Simulation summary

Within hybrid DFT (HSE06), an adatom of vanadium on free-standing monolayer 2H-WS2 (remark: not checked against measurements) is found to have a binding energy of the free neutral atom to the sheet (positive if bound) of 1.08 eV.
A Hf atom (bonded to 5 O at 1.98 to 2.17 Å and 1 F at 2.72 Å; bonded to the added F; 0.9 Å into the amorphous HfO2 from the interface) at an O vacancy with added F (charge +1; 0.9 Å into the amorphous InGaZnO4 from the interface) in a stack of amorphous HfO2/amorphous InGaZnO4 heterostructure was studied in r2SCAN ΔSCF on HSE06 geometries (remark: atoms' shifts narrowly missed their lab check; one small model of the interface; includes a wider rearrangement of the stack; the frozen core made Hf's shifts 21% too large in test molecules), where its Hf 4f core-level shift (CLS) referenced to the same atom in the defect-free cell equals -0.30 eV.
AlCl3 adsorbed on the (110) face of RhAl terminated by both aluminum and rhodium and already bearing 15.8 rhodium adatoms per square nanometer (surface cell area 1.01 nm²) was studied in rev-vdW-DF2 (remark: this method missed its lab check on clean surfaces; an adsorbed state may be short-lived), where its adsorption energy ΔE_ads (exothermic negative) equals -2.41 eV.
Within DD-PBE0 on HSE06 geometries, a Ga substitutional on P in InP (charge +3, spin 1/2, about Cs symmetry, nucleus: In with 4 P at 2.54 to 2.59 Å, 5.72 Å from the atom with the most spin, mean of 2 alike) (remark: this charge is never the stable one) is found to have an atomic spin population (Voronoi partitioning) of 0.018 electrons.
Within DD-r2SCAN, a Si substitutional on B in cubic BN (F-43m, cubic) (net spin moment: 0 μB for charge +1, 1 μB for charge 0) (remark: one charge is never the lowest (negative U); such values missed their lab check) is found to have a Franck–Condon shift dFC in charge state +1, from the geometry of charge state 0 of 0.92 eV, a HR factor, q = +1, starting at the q = 0 geometry of 9.9, a 1D effective phonon energy ħΩ, charge +1, +1/0 CCD of 85 meV, a 1D effective phonon energy ħΩ, charge 0, +1/0 CCD of 55 meV and an emission bandwidth at 0 K for hole capture by a center of charge 0 of 0.82 eV.
An O atom (bonded to 2 In, 1 Ga and 1 Zn; 2.95 Å from the defect) at an O vacancy holding one H (charge -1; as H on metal; the missing O was bonded to 1 In, 1 Ga and 2 Zn; nearest metals In at 1.7 Å, Zn at 2.1 Å, Zn at 2.2 Å, Ga at 2.6 Å and Ga at 3.5 Å) in a-InGaZnO (In:Ga:Zn = 1:1:2) was studied in LAK on r2SCAN geometries (remark: such values missed their lab check; a learned potential made the glass; metals trap two of the electrons, and in HSE06 such forms are almost never as stable as charge +1), where its ¹⁷O quadrupolar coupling constant C_Q equals -3.84 MHz.
F in an interstitial position neighboring an Al substitutional on Si in low quartz (SiO2) (net spin moment: 1 μB for charge -1, 0 μB for charge -2) was studied in DFT (r2SCAN) (remark: it has rearranged away from the named sites; the pair isn't bound at some charges; other motions may carry the capture; such barriers missed their lab check, and real ones can be far lower), where its activation barrier for capture of a hole at charge -2, Marcus model equals 0.22 eV.
Within hybrid DFT (HSE06), a vacant O site neighboring a B substitutional on Si in hafnon (HfSiO4) (charge +2, spin 1/2, about Cs symmetry, nucleus: Hf with 8 O at 2.10 to 2.26 Å, 4.15 Å from the atom with the most spin, mean of 2 alike) is found to have an atomic spin population (Voronoi partitioning) of -0.001 electrons and a d-projected spin magnetization within the atom's PAW sphere of -0.001 electrons.
Within HSE06 on r2SCAN geometries, a Zn atom (bonded to 4 O; 3.08 Å from the defect) at an O vacancy (charge 0; the missing O was bonded to 3 Ga; nearest metals Ga at 1.4 Å, Ga at 1.6 Å, Ga at 2.0 Å, Ga at 2.8 Å and Zn at 3.1 Å) in amorphous Ga-Zn mixed oxide with a molar Ga-to-Zn ratio of 5:1 (remark: such values missed their lab check; a learned potential made the glass) is found to have a ⁶⁷Zn NQCC (C_Q) of -26.9 MHz.
Within r2SCAN+rVV10, the etch step (*Ge)2(*GeF)GeF + Cl2(g) → (*Ge)2GeClF + *GeClF (Cl2 breaking the Ge-Ge dimer bond) on F-terminated Ge(100)-(2×1) (one F per dimer atom) (simulation box with 1.28 nm² in-plane area) is found to have a change in outward dipole moment per cell from the initial surface to the adsorbed products of 0.23 e Å.
A Li substitutional on Al neighboring a B substitutional on Al in AlN (q = -1, S = 1/2, approximately C1 symmetry) was studied in DD-PBE0 on HSE06 geometries, where its summed spin population Σρ(Al) equals 0.01 electrons, its summed spin population Σρ(B) equals -0.01 electrons, its summed spin population Σρ(Li) equals 0.02 electrons and its summed spin population Σρ(N) equals 0.98 electrons.
A surface Zr atom (bonded to 6 O, and to F of the adsorbate; 1.4 Å below the adsorbate-free surface's top heavy atom; one of 2 alike) beside intact adsorbed SiF4 on pristine monoclinic ZrO2(-111) (adsorption density 0.75 nm⁻²) was studied in r2SCAN+rVV10 (remark: at best metastable, as a reacted form is lower), where its minimum bond distance r_min(Zr–O) equals 2.11 Å, its maximum bond distance r_max(Zr–O) equals 2.18 Å and its substrate–adsorbate bond distance d(Zr–F) equals 2.35 Å.